| crystal | space group | case | theory | remark | result |
|---|---|---|---|---|---|
| Ti2TaNbO8 | No. 6 | +0.8% biaxial strain in the (100) plane | PBEsol | - | energy difference ΔE with respect to the unstrained lattice 1.013 meV atom⁻¹; mean in-plane stress (negative in compression) 1.986 GPa |
| TaW4 | No. 12 | +1.2% biaxial strain in the (001) plane | PBEsol | - | V/N 16.2 Å³/atom |
| CdGeSb2Se5 | No. 156 | +0.5% biaxial strain in the (0001) plane | rev-vdW-DF2 | - | V/N 25.4 Å³/atom |
| Hf3ZrO8 | No. 115 | - | SevenNet-l3i5 (machine-learned potential) | - | V/N 11.4 Å³/atom |
| KBiZr2O6 | No. 25 | +2.4% uniaxial strain along [010] | PBE0@PBE | - | calculated bandgap 5.38 eV |
| calcium hexaboride | No. 221 | +1.6% biaxial strain in the (110) plane | PBE | - | energy difference ΔE with respect to the unstrained lattice 4.314 meV atom⁻¹; mean in-plane stress (negative in compression) 4.362 GPa |
| cobalt monoxide | No. 131 | on the lattice of PdO | PBEsol | - | total magnetic moment per atom 0.65 Bohr magnetons per atom |
| Se | Pm-3m | - | r2SCAN+rVV10 | - | total energy with respect to the C2/m structure 19.52 meV atom⁻¹ |
| WGePt | No. 38 | - | WC | doubtful: it includes the strain energy of another functional's geometry | formation energy 0.04 eV atom⁻¹ |
| Zr2NS | R-3m | - | SevenNet-0 (machine-learned potential) | - | elastic modulus C44 54.18 GPa; ν_H 0.339; polycrystalline longitudinal elastic wave velocity v_l 6.148 km s⁻¹; S-wave velocity of the polycrystalline material 3.036 km s⁻¹; Debye temperature from elastic wave velocities 408.3 K |
| AgAl3 | No. 123 | - | PBEsol | - | electronic density of states near the Fermi level (within about 0.2 eV) 0.357 states/eV per atom |
| Hf5N5O2 | No. 12 | +0.8% biaxial strain in the (001) plane | PET-OMat-S (machine-learned potential) | - | V/N 11.8 Å³/atom |
| InCuH2O2 | P-4m2 | at 2 GPa | PBE | - | dilatation ΔV/V -3.117 % |
| InGaSTe | No. 6 | - | PBE | doubtful: the k-points may have missed a band edge, or a crossing of bands | conduction-band effective mass 0.36 mₑ |
| Mo6Mn6C | Fd-3m | - | PBE | - | largest on-site spin moment 0.690 Bohr magnetons |
| zinc-blende InAs | F-43m | +1% uniaxial strain along [111] | PBE | - | energy difference ΔE with respect to the unstrained lattice 0.731 meV atom⁻¹; uniaxial stress σ (positive in tension) 0.797 GPa |
| ilmenite-type ZnSnO3 | R-3 | - | PBEsol | - | V/N 11.4 Å³/atom |
| Au5Cu3Sn8 | No. 164 | - | PBEsol | - | V/N 20.8 Å³/atom |
| Nb2MoVO8 | No. 35 | - | PBE | not the ground state; doubtful: the run may have ended in a false, metastable or unconverged electronic or spin state | electronic density of states near the Fermi level (within about 0.4 eV) 0.556 states/eV per atom; spin polarization P close to the Fermi level 2.73 %; largest on-site spin moment 0.080 Bohr magnetons |
| ZrSSe | - | atomically thin sheet | PBEsol | doubtful | ionization potential 6.60 eV |
| CdZnSe2 | No. 156 | at 2 GPa | PBEsol | - | lowest optical phonon frequency at Γ (imaginary shown as negative) 36.24 cm⁻¹ |
| ZrMoN2 | No. 164 | on the lattice of TiMoN2 | revPBE | - | electronic density of states near the Fermi level (within about 0.2 eV) 0.298 states/eV per atom; Fermi velocity averaged over the Fermi surface 3.910 10⁵ m/s |
| Sn2ZrPtS4Se4 | - | atomically thin sheet, +3% uniaxial strain in its plane, at right angles to a shortest lattice vector | optB86b-vdW | - | ionization potential 6.07 eV |
| TaWAs2 | No. 25 | -3.6% biaxial strain in the (100) plane, other dimensions held | LDA+SOC | - | calculated bandgap 0.00 eV |